At the a mean-field microkinetic model on r2SCAN+rVV10//rev-vdW-DF2 (worse than guessing on published processes) level, TiSi2 growth on the Si-terminated (111) surface of C54-phase TiSi2 by thermal ALD (TiI4 first, SiH3N(CH3)2 second) (doses: 10 Pa for 2 s then 100 Pa for 10 s, with 5 s purges) (remark: this model missed its lab check; some by-products' volatility is assumed; saturation is unsure, as dense layers rebuild the surface; no growth of TiSi2, with solid C favoured; that may be false, as this functional puts deposition too far uphill) shows a net Si growth per cycle at 300 °C of 0.029 atoms/nm², a net Ti growth per cycle at 300 °C of 0.015 atoms/nm², a net Si growth per cycle at 400 °C of -0.18 atoms/nm² and a net Ti growth per cycle at 400 °C of -0.092 atoms/nm².
According to a mean-field microkinetic model on RPBE//rev-vdW-DF2 (worse than guessing on published processes), WOCl4/SiH3N(CH3)2 thermal ALD of WSi2 (WOCl4 dosed first) on Si-terminated t-WSi2(112) (t = tetragonal) (doses: 10 Pa for 2 s then 100 Pa for 10 s, with 5 s purges) (remark: this model missed its lab check; some by-products' volatility is assumed; saturation is unsure, as dense layers rebuild the surface; no growth of WSi2, with solid SiO2 favoured; that may be false, as this functional puts deposition too far uphill) has a net Si growth per cycle at 100 °C of 0.00 atoms/nm² and a net W growth per cycle at 100 °C of 0.00 atoms/nm².
According to a mean-field microkinetic model on r2SCAN+rVV10//rev-vdW-DF2 (worse than guessing on published processes), TaSi2-on-TaSi2(10-12) thermal ALD (Si-terminated starting surface, TaF5 pulse, then SiHCl3 pulse, then H2 pulse) (doses: 10 Pa for 2 s then 100 Pa for 10 s then 100 Pa for 10 s, with 5 s purges) (remark: this model missed its lab check; some by-products' volatility is assumed; saturation is unsure, as dense layers rebuild the surface; no growth of TaSi2; that may be false, as this functional puts deposition too far uphill) has a net Si growth per cycle at 100 °C of 0.00 atoms/nm², a net Ta growth per cycle at 100 °C of 0.00 atoms/nm², a net Si growth per cycle at 200 °C of 0.00 atoms/nm², a net Ta growth per cycle at 200 °C of 0.00 atoms/nm², a net Si growth per cycle at 400 °C of 0.043 atoms/nm² and a net Ta growth per cycle at 400 °C of 0.071 atoms/nm².